| compound | space group | system | method | remark | result |
|---|---|---|---|---|---|
| CsSbF4 | Pbam | Sr on Cs's site, site 4h at 0.14 0.76 0.5 | r2SCAN with HSE06 band edges | - | zero phonon line (hole capture at charge 0) 3.16 eV; relaxation energy (hole capture at charge 0) 2.69 eV; mean phonon energy (hole capture at charge 0) 25 meV; lower bound on the Huang Rhys factor (hole capture at charge 0) 106.6; classical barrier to nonradiative capture (hole capture at charge 0) 0.02 eV |
| Sr6TiO8 | Fm-3m | interstitial Ti | r2SCAN with HSE06 band edges | further charges may be stable | zero phonon line (hole capture at charge +3) 2.38 eV; relaxation energy (hole capture at charge +3) 1.08 eV; mean phonon energy (hole capture at charge +3) 59 meV; lower bound on the Huang Rhys factor (hole capture at charge +3) 18.3; classical barrier to nonradiative capture (hole capture at charge +3) 0.39 eV; emission peak if radiative (hole capture at charge +3) 1.30 eV |
| Al2TeSe2 | I41md | N on Te's site | r2SCAN+rVV10 with HSE06 band edges | - | zero phonon line (electron capture at charge 0) 2.23 eV; relaxation energy (electron capture at charge 0) 0.49 eV; mean phonon energy (electron capture at charge 0) 52 meV; lower bound on the Huang Rhys factor (electron capture at charge 0) 9.4; classical barrier to nonradiative capture (electron capture at charge 0) 1.56 eV; emission peak if radiative (electron capture at charge 0) 1.74 eV |
| Sr6Sc2Al4O15 | C2 | Li on Sr's site, site 4c at 0.17 0.53 0.5 | r2SCAN with HSE06 band edges | - | zero phonon line (electron capture at charge 0) 4.45 eV; relaxation energy (electron capture at charge 0) 1.24 eV; mean phonon energy (electron capture at charge 0) 62 meV; lower bound on the Huang Rhys factor (electron capture at charge 0) 19.8; classical barrier to nonradiative capture (electron capture at charge 0) 2.08 eV; emission peak if radiative (electron capture at charge 0) 3.21 eV |
| Sr2MgSb2 | Cmc21 | point defect Ni_{Mg} | r2SCAN+rVV10 with HSE06 band edges | - | zero phonon line (hole capture at charge -1) 0.74 eV; relaxation energy (hole capture at charge -1) 0.15 eV; emission peak if radiative (hole capture at charge -1) 0.59 eV; emission width at 300 K (hole capture at charge -1) 0.21 eV |
| YMoB4 | Pbam | B vacancy, site 4h at 0.21 0.81 0.5 | r2SCAN with HSE06 band edges | - | zero phonon line (hole capture at charge 0) 0.29 eV; relaxation energy (hole capture at charge 0) 0.11 eV; mean phonon energy (hole capture at charge 0) 48 meV; lower bound on the Huang Rhys factor (hole capture at charge 0) 2.3; classical barrier to nonradiative capture (hole capture at charge 0) 0.07 eV |
| HgCd2SeS2 | Cmc21 | vanadium replacing Cd | r2SCAN+rVV10 with HSE06 band edges | further charges may be stable | zero phonon line (electron capture at charge +2) 1.12 eV; relaxation energy (electron capture at charge +2) 0.35 eV; mean phonon energy (electron capture at charge +2) 34 meV; classical barrier to nonradiative capture (electron capture at charge +2) 0.41 eV; emission peak if radiative (electron capture at charge +2) 0.77 eV; emission width at 300 K (electron capture at charge +2) 0.34 eV |
| MgHgCd2S4 | I-42m | Li on Hg's site | r2SCAN+rVV10 with HSE06 band edges | further charges may be stable | zero phonon line (electron capture at charge 0) 1.92 eV; relaxation energy (electron capture at charge 0) 0.76 eV; mean phonon energy (electron capture at charge 0) 22 meV; lower bound on the Huang Rhys factor (electron capture at charge 0) 33.9; classical barrier to nonradiative capture (electron capture at charge 0) 0.44 eV; emission peak if radiative (electron capture at charge 0) 1.16 eV |